compound  system  theory  remark  result
amorphous HfO2 with 6.7 OH per nm²  N atom (in C8H24N4Ta; bonded to 2 C and Ta; one of 3 alike) of the adsorbed product of the step O-H* + Ta(NMe2)5 → O-Ta(NMe2)4* + HNMe2, coverage 0.84 per nm²  r²SCAN ΔSCF on r²SCAN+rVV10 geometries  its lab check passed, but had no case like this; one small patch, and a learned potential made the glass; the product may have lower forms  core-level N 1s binding energy (from the vacuum level of the adsorbate-free surface, calibrated to one measured line) 402.75 eV
clean β-Si3N4(0001) surface  N atom (in C2H8NSi; bonded to 2 C and Si, and to Si of the surface) of reacted SiH3(NMe2) (split into C2H8NSi (on N and Si) and H (on Si)), at a coverage of 0.67/nm²  r²SCAN ΔSCF on r²SCAN+rVV10 geometries  its lab check passed, but had no case like this; the surface is metastable, as it has a lower form; other products may be lower  core-level N 1s binding energy (from the vacuum level of the adsorbate-free surface, calibrated to one measured line) 406.21 eV; core-level N 1s binding-energy shift (relative to the substrate's own line) 3.57 eV; initial-state part of the N 1s shift (relative to the substrate's own line) 3.21 eV; final-state (screening) part of the N 1s shift (relative to the substrate's own line) 0.36 eV
bare cubic TaN(100), distorted  surface N atom (bonded to 5 Ta, and to Si of the adsorbate; 0.6 Å below the adsorbate-free surface's top heavy atom) beside intact adsorbed SiH2(NEt2)2, coverage 0.65 per nm²  RPBE ΔSCF on r²SCAN+rVV10 geometries  its lab check passed, but had no case like this; the thin slab distorts; the surface is metastable, as it has a lower form; the slab is probably too thin, so it may be 0.4 eV off  core-level N 1s binding energy (from the Fermi level, calibrated to one measured line) 397.98 eV; core-level N 1s binding-energy shift (relative to the substrate's own line) -0.47 eV